DFT results

SiH2I2 adsorbate on the clean (100) surface of copper, molecular adsorbate, areal density 0.99 nm⁻² by r²SCAN+rVV10 (remark: at best metastable, as a reacted form is lower in r2SCAN+rVV10) -> shortest bond length between an I atom of the adsorbate and an Cu atom of the surface 2.78 Å, shortest bond length between an Si atom of the adsorbate and an Cu atom of the surface 2.26 Å, shortest bond length between an H atom of the adsorbate and an Cu atom of the surface 1.64 Å, maximum change in I–Si bond length upon adsorption 0.202 Å, maximum change in Si–H bond length upon adsorption 0.200 Å